Calculations on migration of the Zn interstitial in CZr (Fm-3m, no. 225) with DFT-r2SCAN yield a Bader charge on Zn at the saddle point of 0.31 e, a magnetic moment of Zn at the transition state of 0 Bohr magnetons, a transition-state relaxation volume of 19.5 Å³, a shortest Zn-C interatomic distance at the saddle point of 1.86 Å and a shortest Zn-Zr interatomic distance at the saddle point of 2.23 Å.
With DFT-r2SCAN, we obtain for an extra Zn atom in amorphous Ta50N32O18 (relaxed from the largest voids, mean over sites) (remark: a learned potential made the glass) a Bader partial charge of zinc at rest, not at the saddle point of 0.62 e, an atomic volume of Zn at its relaxed site from Bader analysis of 12.5 Å³, a μ(Zn) at the equilibrium site of 0 Bohr magnetons and an equilibrium distance between Zn and the closest atom of 1.99 Å.
Calculations on migration of the Zn interstitial in CTa₂ (P-3m1, no. 164) with DFT-r2SCAN yield a zinc Bader net charge in the minimum-energy state of -1.32 e, a μ(Zn) in the lowest-energy state of 0 Bohr magnetons, a relaxation volume in the lowest-energy state of 16.9 Å³, a closest Zn-Ta contact in the lowest-energy structure of 2.36 Å and a closest Zn-C contact in the lowest-energy structure of 2.52 Å.
Calculations on a Zn atom (in CH3Zn; bonded to C, and to 3 Co of the surface) of reacted ZnMe2 (split into CH3Zn (on Co) and CH3 (on Co)) on uncovered (0001) face of cobalt (coverage = 1.19/nm2) with r2SCAN on r2SCAN+rVV10 geometries (remark: other products may be lower) yield a Bader effective charge of zinc in the ground state of 0.48 e, a QTAIM charge of Zn in the presence of the core hole, including the hole's charge of 0.73 e and a ΔN_Bader of the adsorbate (core-hole state minus ground state, overestimates charge transfer) of 0.80.